crystal & space group & case & theory & density of states within about 0.2 eV of the Fermi level [states/eV per atom] \\
\hline
(11$\bar{2}$0)-oriented HfNbCSn surface & P6$_{3}$mc, no. 186 & 8.1 Å thick film & mBEEF & 0.477 \\